First-principles data

Formula	Symmetry	Case	Method	Remark	Result
Cu7Li3P4	R3m	-	r2SCAN	-	incompressibility 97 GPa
BiIn2Ca	P4/mmm	-	r2SCAN+rVV10	-	E_f -0.46 eV atom⁻¹
WIr7N16	P1	-	r2SCAN	-	incompressibility 358 GPa
In9Cu2Cs	P6/mmm	face: (0 0 1)	r2SCAN+rVV10, with faces that a learned potential relaxed and DFT didn't	-	E_f (5 nm NP, from slabs relaxed by MLIP, not DFT) 0.015 eV atom⁻¹
BiSbTe3	R3m	carbon interstitial (C_{i})	the study of a defect (r2SCAN+rVV10, against HSE06's band edges)	-	defect formation energy (DFE) with EF at the center of the band gap, under defect-favoring growth conditions 4.27 eV; interstitial E_f at EF = Eg/2 (elemental chemical potential) 4.27 eV
AlAg5Mg2	P4/mmm	-	r2SCAN	-	calculated density 7.43 g/cm³; decomposition energy ΔEd (compound minus competing phases) 3 meV/atom; cohesive energy per atom 2.81 eV atom⁻¹; density of states at the Fermi level 0.26 per eV per atom
Cd2ZnTe2Se	Cmc21	interstitial Co	r2SCAN+rVV10	may include the filling of a band	binding energy of a single interstitial Co atom -2.79 eV
GeTa2O6	Pnma	-	r2SCAN	-	calculated density 7.19 g/cm³; decomposition energy ΔEd (compound minus competing phases) 80 meV/atom; cohesive energy per atom 6.72 eV atom⁻¹
Al2InPd5	I4/mmm	-	r2SCAN	-	modulus of elasticity in shear 50 GPa; Young modulus 135 GPa
Hf2Ni3Rh3	Pmmm	(100) surface	r2SCAN	-	surface energy σ 2.51 J/m2
KSr2BiF8	I4/mmm	-	r2SCAN	-	calculated density 4.90 g/cm³; decomposition energy ΔEd (compound minus competing phases) 9 meV/atom; cohesive energy per atom 4.64 eV atom⁻¹
Te3SeO8	P-1	(001) surface	r2SCAN+rVV10	-	surface energy σ 0.22 J/m2